Formula & Space group & System & Theory & D(E) averaged from about 0.2 eV below to about 0.2 eV above EF [states/eV per atom] & Electron spin polarization in an energy window around EF [%] & Largest local magnetic moment (spin contribution) [Bohr magnetons] & Energy relative to the unstrained structure [meV/atom] & Average in-plane normal stress (+ tensile, − compressive) [GPa] \\
\hline
Rh2Co4Ni & Imm2 & -0.8% biaxial strain in the (100) plane & DFT-PBE & 1.322 & -32.40 & 1.816 & 2.001 & -3.332 \\